Computed values

## theta-alumina, Mg-Mg pair (MgAl–MgAl), charge 0, spin 1, on the Al site with 6 O at a mean 1.93 Å and the Al site with 6 O at a mean 1.93 Å, about Ci symmetry, nucleus: Al with 6 O at 1.87 to 1.96 Å, 1.96 Å from the atom with the most spin, mean of 2 alike
DD-PBE0 on HSE06 geometries results
quadrupole coupling constant C_Q(²⁷Al): 5.38 MHz
N↑ − N↓ in the atom's Voronoi cell: -0.006 electrons

## additional Cl atom in a-Ta50N32O18, in one cell, at the highest saddle of the easiest endless path, with nearby atoms Ta 2.32, Ta 2.43, N 2.53, N 2.54, Ta 2.68, Ta 2.78 Å away, without zero-point energy
RPBE on rescaled r2SCAN geometries results
remark: not checked against measurements; a most stable site has a host atom moved to another place, and a lower one may have been missed; for H in metallic glasses such barriers are mostly above the measured ones; a learned potential made the glass
activation barrier for diffusion: 4.04 eV

## 4H-silicon carbide, As-Ti pair (AsSi–TiSi), 4H polytype, charge 0, spin 1/2, on the hexagonal site of Si and the quasi-cubic site of Si, about Cs symmetry, nucleus: C with 2 Si at 1.86 Å, 1 As at 1.89 Å and 1 Ti at 2.13 Å, 2.13 Å from the atom with the most spin
HSE06 results
isotropic ¹³C hyperfine coupling constant: -14.9 MHz
¹³C anisotropic hyperfine parameter b (A∥ = a + 2b): 0.94 MHz
N↑ − N↓ in the atom's Voronoi cell: 0.020 electrons
s contribution to the site's PAW-sphere spin magnetisation: -0.002 electrons
l = 1 component of the spin population in the atom's PAW sphere: -0.012 electrons

## m-zirconia, substitutional W impurity at the Zr site (WZr), charge +1, spin 1/2, about C1 symmetry, nucleus: O with 1 W at 1.91 Å and 2 Zr at 2.18 to 2.21 Å, 1.91 Å from the atom with the most spin
r2SCAN on HSE06 geometries results
C_Q(¹⁷O): 2.74 MHz
N↑ − N↓ in the atom's Voronoi cell: 0.033 electrons